First-principles data

Q: What does r2SCAN give for intermetallic Sc₂IrPt (space group P4/mmm)?
A: The formation energy is -1.23 eV/atom.

Task: estimate the MACE-MPA-0+D3(BJ) (machine-learned potential) result for a nanosheet of Ge₃AsP₂ (space group C2/m) (1L nanosheet).
Answer: formation energy 0.10 eV/atom